Simulation summary

Task: estimate the r2SCAN+rVV10 result for the (010) surface of MgNbO4 [P-1].
Answer: semilocal EA 2.28 eV and semi-local DFT ionization potential (IP) 5.77 eV

Q: What does r2SCAN give for La2N [R-3m]?
A: The volume is 26.6 Å^3/atom.

Task: estimate the HISS result for KAg2AsO4 [I-42m].
Answer: calculated HISS band gap 2.65 eV and calculated smallest vertical gap relative to the band gap E_g, both from HISS 0.99 eV

Task: estimate the r2SCAN+rVV10 result for the Vac_{Te}^{0} defect in Ge5Te6 [R-3m].
Answer: ΔM_tot per vacancy 0.00 μB

Task: estimate the r2SCAN+D4 result for SbAsS3(001) surface [Pnma].
Answer: ionization potential (IP) 5.70 eV

Q: What does r2SCAN give for Ni8Ir [I4/mmm]?
A: The volume is 11.0 Å^3/atom.

Task: estimate the r2SCAN+rVV10 result for AgInS2(010) surface [Pna2_1].
Answer: ionization potential (IP) 6.03 eV

Q: What does r2SCAN give for Sr16Al24SbO48Se3 [F-43m] (remark: the magnetic order is undecided)?
A: The magnetization M is 0.01 μB/atom.